{"formula": "monoclinic ZrO₂", "sg": "P2₁/c", "case": "(Ge_Zr + V_O) complex, charge -1, spin 1/2, on the O site with 3 Zr at a mean 2.09 Å, about C1 symmetry, nucleus: O with 3 Zr at 2.06 to 2.16 Å, 2.76 Å from the atom with the most spin", "xc": "DD-PBE0 on HSE06 geometries", "isotropic ¹⁷O hyperfine coupling a [MHz]": -11.4, "axial ¹⁷O hyperfine coupling b (A∥ = a + 2b) [MHz]": -1.37, "quadrupole coupling eQVzz/h of ¹⁷O [MHz]": -0.94, "net spin on the atom (in its Voronoi cell) [electrons]": 0.017}
{"formula": "alpha-Al₂O₃", "case": "(Ca_Al + Ga_Al) complex, charge 0, spin 1/2, about C1 symmetry, nucleus: O with 4 Al at 1.86 to 1.99 Å, 2.56 Å from the atom with the most spin", "xc": "PBEsol on HSE06 geometries", "isotropic ¹⁷O hyperfine coupling a [MHz]": -3.82, "axial ¹⁷O hyperfine coupling b (A∥ = a + 2b) [MHz]": -9.90, "quadrupole coupling eQVzz/h of ¹⁷O [MHz]": 1.60, "net spin on the atom (in its Voronoi cell) [electrons]": 0.060}
{"formula": "HfO₂", "sg": "Pca2₁", "case": "(La_Hf + Ta_Hf) complex, charge -3, spin 1/2, about C1 symmetry, nucleus: O with 4 Hf at 2.13 to 2.26 Å, 3.67 Å from the atom with the most spin", "xc": "hybrid DFT (HSE06)", "remark": "the electron may be partly the host's own", "isotropic ¹⁷O hyperfine coupling a [MHz]": -4.65, "axial ¹⁷O hyperfine coupling b (A∥ = a + 2b) [MHz]": -1.36, "quadrupole coupling eQVzz/h of ¹⁷O [MHz]": -1.66, "field-gradient asymmetry η": 0.56, "net spin on the atom (in its Voronoi cell) [electrons]": 0.019, "net s spin on the atom (in its PAW sphere) [electrons]": 0.001}
{"formula": "ZrHfO₄", "sg": "Pc", "case": "(Al_Zr + W_Hf) complex, polar orthorhombic phase, Hf and Zr in alternate (001) planes, charge -3, spin 1, about C1 symmetry, nucleus: O with 1 Al at 1.83 Å, 1 W at 2.09 Å and 1 Zr at 2.12 Å, 2.09 Å from the atom with the most spin", "xc": "hybrid DFT (HSE06)", "isotropic ¹⁷O hyperfine coupling a [MHz]": -4.79, "axial ¹⁷O hyperfine coupling b (A∥ = a + 2b) [MHz]": -4.55, "net spin on the atom (in its Voronoi cell) [electrons]": 0.102, "net s spin on the atom (in its PAW sphere) [electrons]": 0.001, "net p spin on the atom (in its PAW sphere) [electrons]": 0.045}
{"formula": "beta-Ga2O3", "sg": "C2/m", "case": "Ca on Ga's site next to Zr on Ga's site, charge +1, spin 1/2, on the Ga site with 6 O at a mean 2.00 Å and the Ga site with 6 O at a mean 2.00 Å, about C1 symmetry, nucleus: O with 2 Ga at 1.91 to 2.07 Å and 1 Ca at 2.29 Å, with the most spin", "xc": "PBEsol on HSE06 geometries", "isotropic ¹⁷O hyperfine coupling a [MHz]": -24.5, "axial ¹⁷O hyperfine coupling b (A∥ = a + 2b) [MHz]": -76.3, "quadrupole coupling eQVzz/h of ¹⁷O [MHz]": -7.03, "net spin on the atom (in its Voronoi cell) [electrons]": 0.521}